First-principles data

## monoclinic HfO2, H_i–H_i, charge 0, atom: O with 3 Hf at 2.03 to 2.17 Å, 1.9 Å from the defect
HSE06 ΔSCF on r²SCAN geometries results
remark: such values missed their lab check
core-level O 1s binding-energy shift (relative to the same site in the perfect crystal): -0.14 eV
core-level O 1s binding-energy shift (relative to the mean over O's sites in the perfect crystal): -0.40 eV

## (0001)-oriented wurtzite-phase ZnO, surface-hydroxylated to 5.6 bridging OH groups/nm², O atom (in ClMoO2; bonded to Mo, and to Zn of the surface) of the adsorbed product of the step O-H* + MoO2Cl2 → O-MoO2Cl* + HCl, adsorbate coverage of 0.92 per nm²
r²SCAN ΔSCF on r²SCAN+rVV10 geometries results
remark: not checked against measurements; the slab has an unscreened polarization field; the product may have lower forms; less sure, as electrons probably drifted into a level that the hole pulls down
core-level O 1s binding-energy shift (relative to O bonded to Mo in gaseous MoO2Cl2): -4.79 eV
final-state (screening) part of the O 1s shift (relative to O bonded to Mo in gaseous MoO2Cl2): -1.48 eV

## bixbyite In2O3, Ga_In–O_i, charge 0, on the In site with 6 O at 2.13 to 2.23 Å, atom: O with 1 O at 1.49 Å, 1 Ga at 1.91 Å and 1 In at 2.27 Å, part of the defect
r²SCAN ΔSCF results
remark: such values missed their lab check
core-level O 1s binding-energy shift (relative to the perfect crystal): 1.76 eV
initial-state part of the O 1s shift (relative to the perfect crystal): 1.21 eV
final-state (screening) part of the O 1s shift (relative to the perfect crystal): 0.55 eV

## O-precovered Ru(0001) (0.25 ML, hcp sites, 2×2), O atom (bonded to N) of intact adsorbed N2O, adsorbate coverage of 0.99 per nm²
RPBE ΔSCF on r²SCAN+rVV10 geometries results
remark: not checked against measurements; at best metastable, as a reacted form is lower
core-level O 1s binding-energy shift (relative to O bonded to N in gaseous N2O, after adding the adsorbate-free surface's work function): -3.26 eV

## amorphous InGaZnO4 of low density (5.53 g/cm³), O atom (neighbours Ga at 1.85 Å (which has 3 O), Zn at 1.94 Å (4 O), In at 2.12 Å (6 O); 2.89 Å from the defect) at an O vacancy (charge 0; the missing O was bonded to 1 In, 1 Ga and 1 Zn; nearest metals Ga at 1.6 Å, In at 1.8 Å, Zn at 1.9 Å, Zn at 3.1 Å and Zn at 3.1 Å)
r²SCAN ΔSCF results
remark: not checked against measurements; a learned potential made the glass; includes a lasting rearrangement of the glass
core-level O 1s binding-energy shift (relative to its element's mean in the defect-free film): -0.38 eV

## bare α-Al2O3(0001), O atom (bonded to C and Ti, and to Al of the surface; one of 3 alike) of intact adsorbed Ti(OiPr)4, coverage 0.73 per nm²
r²SCAN ΔSCF on r²SCAN+rVV10 geometries results
remark: not checked against measurements
core-level O 1s binding-energy shift (relative to O bonded to C and Ti in gaseous Ti(OiPr)4): 0.57 eV
initial-state part of the O 1s shift (relative to O bonded to C and Ti in gaseous Ti(OiPr)4): 1.25 eV
final-state (screening) part of the O 1s shift (relative to O bonded to C and Ti in gaseous Ti(OiPr)4): -0.68 eV

## amorphous In-Ga-Zn-O (In:Ga:Zn = 2:1:3), O atom (neighbours Ga at 1.90 Å (which has 5 O), In at 2.06 Å (4 O), In at 2.18 Å (6 O); 2.57 Å from the defect) at interstitial H (charge -1; as H on metal; nearest metals Zn at 1.7 Å, In at 2.0 Å, Zn at 3.0 Å, In at 3.0 Å and Zn at 3.5 Å)
LAK ΔSCF on r²SCAN geometries results
remark: not checked against measurements; a learned potential made the glass; usually not the lowest form at this charge; without the cell's charged background, about 0.2 eV higher per unit of positive charge
core-level O 1s binding-energy shift (relative to its element's mean in the defect-free film): -0.33 eV

## amorphous In-Ga oxide (In:Ga = 1:2), O atom (neighbours Ga at 1.96 Å (which has 6 O), Ga at 1.98 Å (5 O), In at 2.18 Å (6 O), In at 2.26 Å (5 O)), defect-free, quenched sample 1
LAK ΔSCF on r²SCAN geometries results
remark: not checked against measurements; a learned potential made the glass
core-level O 1s binding-energy shift (relative to its element's mean in the defect-free film): 0.18 eV